At the r2SCAN level, an YB2C4(011) slab (Cmmm, No. 65) shows a surface energy of 1.68 J/m².

At the r2SCAN+rVV10 level, a CsAlTe2(110) slab (C2/c, No. 15) shows a surface energy of 0.34 J/m².

According to r2SCAN, the (120) surface of Ge3SiO8 (P-4) (remark: may be polar) has a surface energy of 1.30 J/m².

According to r2SCAN, a Sr2Sb2O5(001) slab (P2_1/m, No. 11) has a surface energy of 0.16 J/m².